Computed values

Ga₃In₂Ti₃ (P6̄m2) by GGA-PBE => atomic volume 18.6 Å³/atom
Ag₂Mg₃Se₄ (P4̄3m) by GGA-PBEsol => ΔE_f -0.77 eV atom⁻¹
ordered Ge₀.₂₅Si₀.₇₅ (R3̄m) by MACE-MPA-0 (machine-learned potential) => elastic modulus C44 40.40 GPa, isotropic Poisson ratio (VRH) 0.262, empirically estimated Vickers hardness 6.939 GPa, longitudinal sound speed in the polycrystalline material 6.787 km/s, v_t (polycrystal) 3.854 km/s, Debye temperature (elastic) 462.0 K
ordered Hf₀.₇₅Zr₀.₂₅O₂ (Amm2), uniaxial strain ε = +2% along [001] by r2SCAN meta-GGA => atomic volume 11.2 Å³/atom
B₂NP (Amm2), under 1 GPa pressure by r2SCAN+D4 => electron effective mass 0.45 mₑ
Zr₂SrCaO₆ (Cmmm) by rigid-ion Morse (force field) => minimum optical phonon frequency ω_min at the Γ point (imaginary modes negative) -45.34 cm⁻¹
KTiSe2 (R3m) by GGA-PBEsol => atomic volume 23.0 Å³/atom
SnHfS₄ (P2/m) by PET-MAD-S 1.6+D3(BJ) (machine-learned potential) => atomic volume 22.7 Å³/atom
Al₂BiLaO₆ (R32), -1.5% (0001) biaxial strain by GGA-PBE => calculated band-gap energy 2.76 eV
PbBeSSe (P3m1) by DFT-LDA => calculated band-gap energy 0.33 eV
TiMo (Cmmm) by r2SCAN meta-GGA => minimum optical phonon frequency ω_min at the Γ point (imaginary modes negative) 167.3 cm⁻¹
BiAgSeTe (R3m), -2.4% (112̄0) biaxial strain by HSE06@PBE => calculated minimum direct energy gap 1.418 eV